Computed values

formula; case; method; remark; result
Ge(100)-(2×1), with one H on each dimer atom; reaction Ge-H* + AlCl3 → Ge-AlCl2* + HCl (ligand exchange on a hydrogen-ended surface), 1.28 nm² cell; transition-state theory on rev-vdW-DF2//r²SCAN+rVV10; "not checked against measurements; a higher saddle may lie on the way; other bonds change too; the products lie above the transition state"; "log rate (base 10, s⁻¹ per free site) with the gas at 1 Torr as the initial state, at 100 °C -4.0; log rate (base 10, s⁻¹ per free site) with the gas at 1 Torr as the initial state, at 200 °C -2.7; log rate (base 10, s⁻¹ per free site) with the gas at 1 Torr as the initial state, at 300 °C -1.9; log rate (base 10, s⁻¹ per free site) with the gas at 1 Torr as the initial state, at 400 °C -1.2; common logarithm of the rate constant in s⁻¹ for the adsorbed reactant to cross the barrier at 100 °C -2.4; common logarithm of the rate constant in s⁻¹ for the adsorbed reactant to cross the barrier at 200 °C 0.9"
Br-terminated Si(111) (one Br per surface Si atom); etch step (*Si)3SiBr + MeOH(g) → (*Si)3Si(OCH3) + HBr(g) (MeOH replacing Br), in-plane cell area of 1.15 nm²; transition-state theory on RPBE//r²SCAN+rVV10; r2SCAN+rVV10 missed its lab check on barriers; "log10 of the rate of passage through the TS in s⁻¹ per free site from the gas-phase reactant at 1 Torr and 25 °C -59.6; log10 of the rate of passage through the TS in s⁻¹ per free site from the gas-phase reactant at 1 Torr and 250 °C -34.1; log10 of the rate of passage through the TS in s⁻¹ per free site from the gas-phase reactant at 1 Torr and 600 °C -20.4"
low-cristobalite SiO2(101) carrying 4.9 single silanol (≡Si–OH) sites per nm²; etch step (*O)SiF(CH3)2 + HF(g) → *OH + SiF2(CH3)2(g) (HF breaking the last Si-O back bond), in-plane cell area of 1.63 nm²; transition-state theory on HSE06-D3(BJ)//r²SCAN+rVV10 with a CCSD(T) cluster correction; r2SCAN+rVV10 missed its lab check on barriers; "log10 of the rate of passage through the TS in s⁻¹ per free site from the gas-phase reactant at 1 Torr and 25 °C -10.6; log10 of the rate of passage through the TS in s⁻¹ per free site from the gas-phase reactant at 1 Torr and 250 °C -5.0; log10 of the rate of passage through the TS in s⁻¹ per free site from the gas-phase reactant at 1 Torr and 600 °C -1.9; log10 of the rate constant in s⁻¹ for passage from the adsorbed state through the TS at 25 °C -9.8; log10 of the rate constant in s⁻¹ for passage from the adsorbed state through the TS at 250 °C 0.0; log10 of the rate constant in s⁻¹ for passage from the adsorbed state through the TS at 600 °C 5.3"
(0001)-oriented beta-Si3N4 with surface concentrations of 6.0 NH2/nm2 and 6.0 NH/nm2; reaction N-H* + SiHMe3 → N-SiMe3* + H2 (first ligand exchange), simulation cell of area 1.50 nm²; transition-state theory on r²SCAN+rVV10; this method missed its lab check on barriers; "lg(r/s⁻¹) per vacant site for reaction from the gas phase at 100 °C and 1 Torr -18.6; lg(r/s⁻¹) per vacant site for reaction from the gas phase at 200 °C and 1 Torr -14.6; lg(r/s⁻¹) per vacant site for reaction from the gas phase at 300 °C and 1 Torr -12.0; lg(r/s⁻¹) per vacant site for reaction from the gas phase at 400 °C and 1 Torr -10.2; lg(k/s⁻¹) for passage over the barrier from the adsorbed state at 100 °C -11.2; lg(k/s⁻¹) for passage over the barrier from the adsorbed state at 200 °C -6.4"